DFT results

r2SCAN on r2SCAN+rVV10 geometries gives a surface Ir atom (bonded to O and 9 Ir, and to O of the adsorbate; 1.1 Å below the adsorbate-free surface's top heavy atom; one of 2 alike) beside adsorbed atomic O on (2×2)-O_fcc/Ir(111) at θ_O = 0.25 (surface coverage 0.98 nm⁻²) a Bader charge of Ir (ground state) of 0.44 e and a Bader charge of Ir (with the core hole, counting its charge) of 0.27 e.